Calculated properties

DFT (r2SCAN) run on K2Pd3S4 (Fddd) finished: energy given off on taking up O2 = 4.78 eV per molecule, mass that the first step takes up as O2 = 12.2 %
r2SCAN+rVV10 run on KNb2O4 (Pmm2), species: O2 finished: energy given off on taking up O2 = 8.17 eV per molecule, mass that the first step takes up as O2 = 3.2 %
DFT (r2SCAN) run on Cu2SnS3 (Cc) (remark: the crystal is unstable) finished: energy given off on taking up O2 = 5.89 eV per molecule
DFT (r2SCAN) run on spinel LiTi2O4 (Fd-3m), species: O2 finished: energy given off on taking up O2 = 7.52 eV per molecule, mass that the first step takes up as O2 = 3.4 %
DFT (r2SCAN) run on KRhSn2S6 (P-31m) finished: energy given off on taking up O2 = 4.04 eV per molecule, mass that the first step takes up as O2 = 16.8 %
DFT (r2SCAN) run on CsLuCdTe3 (Cmcm) finished: energy given off on taking up O2 = 7.70 eV per molecule, mass that the first step takes up as O2 = 2.0 %
r2SCAN+rVV10 run on HgPtSe3 (P-31c) (remark: the crystal is unstable) finished: energy given off on taking up O2 = 2.61 eV per molecule
DFT (r2SCAN) run on chalcopyrite CuGaSe2 finished: energy given off on taking up O2 = 4.48 eV per molecule, mass that the first step takes up as O2 = 4.1 %
DFT (r2SCAN) run on KBiP2S6 (P21) finished: energy given off on taking up O2 = 5.78 eV per molecule, mass that the first step takes up as O2 = 3.2 %
DFT (r2SCAN) run on GdPtSb (P63mc) finished: energy given off on taking up O2 = 8.50 eV per molecule, mass that the first step takes up as O2 = 4.2 %
r2SCAN+rVV10 run on CsInTe3 (P21/c) (remark: the crystal is unstable) finished: energy given off on taking up O2 = 4.85 eV per molecule
DFT (r2SCAN) run on Li4TeO5 (P-1) finished: energy given off on taking up O2 = 0.00 eV per molecule, energy given off on taking up CO2 = 0.94 eV per molecule, mass that the first step takes up as O2 = 0.0 %, mass that the first step takes up as CO2 = 18.7 %
DFT (r2SCAN) run on Tl3PS4 (I-43m) (remark: the crystal is unstable) finished: energy given off on taking up O2 = 5.03 eV per molecule
DFT (r2SCAN) run on Tl2HgGeS4 (Pmn21) finished: energy given off on taking up O2 = 4.02 eV per molecule, mass that the first step takes up as O2 = 11.8 %
r2SCAN+rVV10 run on pyrite-type RuTe2 finished: energy given off on taking up O2 = 3.07 eV per molecule, mass that the first step takes up as O2 = 26.9 %
DFT (r2SCAN) run on CuSi2P3 (Cc) finished: energy given off on taking up O2 = 8.56 eV per molecule, mass that the first step takes up as O2 = 30.1 %